* cubic Y2O3 in Ia-3, Sn on Y's site, charge 0, spin 1/2, on the Y site with 6 O at a mean 2.28 Å, about S6 symmetry: DD-PBE0 on HSE06 geometries (remark: this charge is never the stable one) total spin population on the O atoms 0.58 electrons, total spin population on the Sn atoms 0.35 electrons, total spin population on the Y atoms 0.07 electrons
* zircon (ZrSiO4), Y–vacancy complex (Y_Zr–Vac_O), net charge 0, electron spin 1/2, roughly Cs local symmetry: PBEsol on HSE06 geometries (remark: this charge is never the stable one) total spin population on the O atoms 0.34 electrons, total spin population on the Si atoms 0.51 electrons, total spin population on the Y atoms 0.07 electrons, total spin population on the Zr atoms 0.08 electrons
* low quartz (silicon(IV) oxide), Pb dopant on a Si site (Pb_Si), charge state -1, total spin 1/2, approximate point group C1: PBEsol on HSE06 geometries total spin population on the O atoms 0.67 electrons, total spin population on the Pb atoms 0.30 electrons, total spin population on the Si atoms 0.02 electrons
* tetragonal rutile tin(IV) oxide, Sb–Zn complex (Sb_Sn–Zn_Sn), net charge 0, electron spin 1/2, roughly Cs local symmetry: DD-PBE0 on HSE06 geometries total spin population on the O atoms 1.02 electrons, total spin population on the Sb atoms 0.00 electrons, total spin population on the Sn atoms -0.01 electrons, total spin population on the Zn atoms 0.00 electrons
* monoclinic zirconium oxide in P2_1/c, Ti dopant on a Zr site (Ti_Zr), charge state -1, total spin 1/2, approximate point group C1: r²SCAN on HSE06 geometries total spin population on the O atoms 0.08 electrons, total spin population on the Ti atoms 0.87 electrons, total spin population on the Zr atoms 0.05 electrons
* ZnO (zinc monoxide), S dopant on an O site (S_O), charge state +1, total spin 1/2, approximate point group C1: PBEsol on HSE06 geometries (remark: this charge is never the stable one; not fully relaxed; probably depends on the cell's size; sensitive to the k-mesh) total spin population on the O atoms 0.69 electrons, total spin population on the S atoms 0.09 electrons, total spin population on the Zn atoms 0.22 electrons